At the r²SCAN level, Ru_i in ordered Mg0.5Zn0.5O in Pmc2_1, #26 (ordered phase of the alloy) shows a distance from the Ru atom to its nearest neighbour, O (charge +4) of 1.98 Å, a distance from the Ru atom to its nearest neighbour, O (charge +3) of 2.05 Å, a distance from the Ru atom to its nearest neighbour, O (charge +2) of 2.17 Å, a distance from the Ru atom to its nearest neighbour, O (charge +1) of 1.93 Å and a distance from the Ru atom to its nearest neighbour, O (charge 0) of 1.95 Å.